Computed values

| crystal | symmetry | case | theory | remark | result |
|---|---|---|---|---|---|
| CaCuGeH | No. 129 | - | BEEF-vdW | - | cell volume per atom 16.4 A^3/atom |
| Ba3NF3 | No. 221 | - | PET-MAD-S 1.6 (machine-learned potential) | without LO-TO splitting | maximum zone-center phonon frequency (no LO-TO splitting) 189 1/cm |
| Y2ZrC3 | No. 12 | - | HSE06 | - | theoretical E_g 0.00 eV |
| BaPtAl3 | No. 107 | - | optPBE-vdW | - | heat of formation -0.68 eV per atom |
| SbTe3 | No. 123 | - | PBEsol | - | theoretical E_g 0.00 eV |
| Pd8NiPt | No. 65 | - | PET-OMat-S (machine-learned potential) | - | incompressibility 167 GPa |
| NbPtZn | No. 187 | - | HSE06 | - | heat of formation -0.59 eV per atom |
| In3Ga2AsSb4 | No. 160 | - | HSE06 | - | cell volume per atom 31.3 A^3/atom |
| Sr2CuZn | No. 160 | - | r2SCAN | - | ρ 3.846 g/cm³; nearest-neighbor distance averaged over all atoms 2.888 Å; a-axis lattice constant 4.377 Å; cell parameter along the c axis 23.74 Å; mean bond length between the Zn site and its 3 nearest neighbours 2.527 Å |
| ZrTaSnSe6 | No. 156 | - | rVV10 | - | electronic DOS in a window of about ±0.2 eV centered on the Fermi energy 0.323 states/eV per atom; Hill shear modulus 21.43 GPa; isotropic Young's modulus in the Voigt–Reuss–Hill (VRH) scheme 53.92 GPa; elastic constant C11 106.9 GPa; elastic constant C12 27.61 GPa; elastic constant C13 13.87 GPa |
| orthorhombic RuB2 | - | biaxially strained by +0.5% in the (010) plane | PBEsol | - | electronic DOS in a window of about ±0.2 eV centered on the Fermi energy 0.222 states/eV per atom; direction-averaged Drude plasma frequency 3.577 eV; ρ_0λ averaged over transport directions 18.84 10⁻¹⁶ Ω m²; energy relative to the unstrained structure 0.870 meV/atom; mean in-plane stress σ_∥ (positive = tensile) 3.089 GPa |
| Mg3CdO4 | Pmmm | +1.5% uniaxial strain along [100] | PBEsol+D3 | - | cell volume per atom 10.5 A^3/atom |
| CaAu2In | I4/mmm | - | HSE06 | - | electronic DOS in a window of about ±0.4 eV centered on the Fermi energy 0.318 states/eV per atom |
| La2PdZnO6 | R-3 | - | HSE06 | - | average electron effective mass 1.08 m₀ |
| MoPd4 | R-3m | - | rSCAN | - | electronic DOS in a window of about ±0.2 eV centered on the Fermi energy 1.263 states/eV per atom |
| Ca2Rh2Ag | Immm | - | PBEsol | - | θ_D from elastic constants 265.5 K |
| Y3As2Bi | No. 164 | - | PBEsol | - | cell volume per atom 25.7 A^3/atom |
| Nb2SSe3 | No. 156 | - | rVV10 | - | elastic constant C33 51.35 GPa; elastic constant C44 13.38 GPa; VRH Poisson's ratio 0.261 |
| RbTl2NbSe4 | I-42m | at 3 GPa | HSE06 | - | cell volume per atom 29.6 A^3/atom |
| MgHgO2 | No. 166 | - | optB88-vdW | doubtful | hole eff. mass (directional harmonic avg.) 1.380 m₀ |
| Rb2TeBr4 | No. 139 | - | PET-OMat-S (machine-learned potential) | without LO-TO splitting | maximum zone-center phonon frequency (no LO-TO splitting) 153 1/cm |
| BaZn2MgSi2O8 | P-3 | - | rigid-ion Morse (force field) | - | lowest ω_opt(Γ) (< 0 if imaginary) 117.1 1/cm |
| CuHg2GaSe3S | No. 1 | - | HSE06 | - | hole eff. mass (directional harmonic avg.) 0.183 m₀ |
| Ca2AuP | No. 160 | - | GW (G₀W₀@r2SCAN) | - | theoretical E_g 0.96 eV |